formula	space group	theory	electron density-of-states effective mass [m₀]	electron effective density of states (Nc) at 300 K [cm⁻³]	splitting between the lowest and second-lowest conduction bands [eV]	hole eff. mass [m₀]	hole DOS effective mass [m₀]	hole effective density of states (Nv) at 300 K [cm⁻³]
Hf2Cs3P5S18	Cc	r2SCAN+rVV10	5.1	2.9e+20	0.00	9.3	6.1	3.8e+20